Ba2PF (space group R-3m) by r²SCAN => formation energy -2.25 eV/atom
LaAl4 (space group I4/mmm) by r²SCAN => shear modulus 30 GPa, Young's modulus 80 GPa